When Cd₆S₅Te in No. 146 is calculated with hybrid DFT (HSE06), the average volume per atom is 27 Å³/atom. When AgGaSe₂O₈ in No. 12 (+1.2% uniaxial strain along [001]) is calculated with DFT-LDA, the computed band gap is 1.3 eV.